Al₈CoPtNi₂ (space group No. 12); r²SCAN-L; density of states within about 0.4 eV of the Fermi level 0.339 states/eV per atom
Au₂PdIn (space group No. 139); rMS-RPBEl (remark: doubtful: it includes the strain energy of another functional's geometry); energy of formation -0.3 eV per atom
V₆CN₅ (space group No. 38); r²SCAN+SOC; energy of formation -1.0 eV per atom
HgZnSi₂Bi₄ (space group No. 82); SevenNet-l3i5 (machine-learned potential); lowest optical phonon at the zone centre (negative if imaginary) 21.73 cm⁻¹
HfSnS3Te (space group P3m1), on the lattice of TiSnS3Te; HSE06+D3(BJ); density of states within about 0.2 eV of the Fermi level 0.231 states/eV per atom
V₂PdN (space group No. 160); r2SCAN; density 8.027 g/cm³; mean distance to the nearest neighbour 2.159 Å; lattice constant a 2.862 Å; lattice constant c 19.45 Å; mean distance from the V site to its 3 nearest neighbours 1.977 Å
Ba2Zn2SiGe (space group P-6m2); LDA; density of states within about 0.2 eV of the Fermi level 0.346 states/eV per atom
Na₂Ag₂SeTe (space group No. 187); r2SCAN (remark: doubtful: the gap is so narrow that the bands may be crossed or inverted); calculated band gap 0.1 eV
Cu₂ZnGeSeSTe₂ (space group No. 8); PBEsol; lowest optical phonon at the zone centre (negative if imaginary) 53.90 cm⁻¹
YPd (space group Cmcm); r2SCAN; energy of formation -0.9 eV per atom [experiment: YPd (phase not stated): formation enthalpy = -190 kJ/mol, or -0.984 eV/atom (298 K, high temperature calorimetry)]
InAlP2 (space group P-4m2), +3% biaxial strain in the (100) plane; r2SCAN; energy relative to the unstrained cell 20.04 meV/atom; mean in-plane stress, positive in tension 4.521 GPa
Sr4BiMoH4 (space group Cmmm); r2SCAN; density 4.677 g/cm³; mean distance to the nearest neighbour 2.677 Å; lattice constant a 5.722 Å; lattice constant b 14.30 Å; lattice constant c 5.721 Å; mean distance from Bi to its 20 nearest neighbours 3.896 Å
MgLaAgP2 (space group P3m1); LDA; lowest optical phonon at the zone centre (negative if imaginary) 95.89 cm⁻¹
SrCaPd₂O₆ (space group No. 38); PBEsol; energy of formation -1.5 eV per atom
K2NaNbSe4 (space group I-42m); PBEsol (remark: without LO-TO splitting); top optical phonon 304 cm⁻¹
LuSc₃S₄F₄ (space group No. 107); OFR2; calculated band gap 1.0 eV